Calculated properties

r²SCAN run on Li7Hf14N18 in C2/m finished: calculated density = 10.84 g/cm^3, ΔE vs. competing phases = 141 meV atom⁻¹, cohesion energy = 6.34 eV per atom, N(E_F) = 0.24 per eV per atom
r²SCAN run on Sc3Mn18Sn19 in P6/mmm finished: calculated density = 7.08 g/cm^3, ΔE vs. competing phases = 63 meV atom⁻¹, cohesion energy = 3.39 eV per atom, N(E_F) = 0.61 per eV per atom
r2SCAN+U run on LiFeAs2O7 in C2 finished: calculated density = 4.19 g/cm^3, ΔE vs. competing phases = -17 meV atom⁻¹
rev-vdW-DF2 run on PbS in R-3m finished: calculated density = 7.41 g/cm^3, ΔE vs. competing phases = 45 meV atom⁻¹ [observed: PbS (cubic, Fm-3m): density 7.6 g/cm³ (298 K)]
r²SCAN run on Dy4OsIn in F-43m finished: calculated density = 10.13 g/cm^3, N(E_F) = 0.75 per eV per atom
r²SCAN run on Sr2AuAl7 in P-4m2 finished: calculated density = 4.29 g/cm^3, ΔE vs. competing phases = 44 meV atom⁻¹, cohesion energy = 3.58 eV per atom, N(E_F) = 0.23 per eV per atom
r²SCAN run on CuP3 in I-42d finished: calculated density = 3.80 g/cm^3, cohesion energy = 3.61 eV per atom
r2SCAN+rVV10 run on Ba3Ag4 in Immm finished: calculated density = 6.08 g/cm^3, ΔE vs. competing phases = 13 meV atom⁻¹, cohesion energy = 3.00 eV per atom, N(E_F) = 0.70 per eV per atom
r²SCAN run on Ti4TaN5 in C2/m, NM calculation finished: calculated density = 7.54 g/cm^3, cohesion energy = 6.84 eV per atom, N(E_F) = 0.431 per eV per atom
r2SCAN+D4 run on Li2H4SeO6 in C2/m finished: calculated density = 3.22 g/cm^3, ΔE vs. competing phases = 89 meV atom⁻¹
r²SCAN run on SrAs in Immm finished: calculated density = 4.12 g/cm^3, ΔE vs. competing phases = 83 meV atom⁻¹, cohesion energy = 3.54 eV per atom
r2SCANh run on LiIn7V7O28(ClO4) in P1 finished: calculated density = 4.44 g/cm^3, ΔE vs. competing phases = 54 meV atom⁻¹
r²SCAN run on K10NaLa9H2O18 in C2/m finished: calculated density = 4.36 g/cm^3, ΔE vs. competing phases = 42 meV atom⁻¹, cohesion energy = 5.09 eV per atom
r²SCAN run on NaB9As2P8 in C222 finished: calculated density = 3.32 g/cm^3, ΔE vs. competing phases = 32 meV atom⁻¹, cohesion energy = 4.90 eV per atom
r²SCAN run on NaW4Si8N16 in P-6m2 finished: calculated density = 6.09 g/cm^3, ΔE vs. competing phases = 49 meV atom⁻¹, cohesion energy = 6.10 eV per atom, N(E_F) = 0.16 per eV per atom
r²SCAN run on alpha-TiO finished: calculated density = 4.95 g/cm^3, ΔE vs. competing phases = 55 meV atom⁻¹, cohesion energy = 6.51 eV per atom, N(E_F) = 0.12 per eV per atom [observed: density 4.93 g/cm³ (α, monoclinic, theoretical density); TiO (cubic, Fm-3m): cohesive energy 6.4335 eV per atom (0 K)]
r2SCAN+rVV10 run on Ti9S10 in P6_3/mmc finished: calculated density = 4.26 g/cm^3, ΔE vs. competing phases = 45 meV atom⁻¹, cohesion energy = 5.59 eV per atom, N(E_F) = 0.25 per eV per atom
SCAN run on Ba6LaO7 in I4/mmm finished: calculated density = 6.20 g/cm^3, N(E_F) = 0.17 per eV per atom
r2SCAN+rVV10 run on Li7Be4Mo9Si14N36 in Amm2 finished: calculated density = 4.61 g/cm^3, ΔE vs. competing phases = 2 meV atom⁻¹, cohesion energy = 5.77 eV per atom, N(E_F) = 0.05 per eV per atom
r²SCAN run on Mg5Pd4Sb4 in P-43m finished: calculated density = 6.55 g/cm^3, ΔE vs. competing phases = 46 meV atom⁻¹, cohesion energy = 3.31 eV per atom, N(E_F) = 0.24 per eV per atom
r²SCAN run on Ru3Zn2Si in P-3m1 finished: calculated density = 9.84 g/cm^3, ΔE vs. competing phases = 96 meV atom⁻¹, cohesion energy = 4.63 eV per atom, N(E_F) = 0.77 per eV per atom
r2SCANh run on Ca23PtSb8(BO3)8 in P3 finished: calculated density = 3.62 g/cm^3
r²SCAN run on La3TaS7 in P6_3mc finished: calculated density = 4.91 g/cm^3, cohesion energy = 5.71 eV per atom
r²SCAN run on RbSbO2 in C2/c finished: calculated density = 4.71 g/cm^3, ΔE vs. competing phases = -37 meV atom⁻¹, cohesion energy = 3.88 eV per atom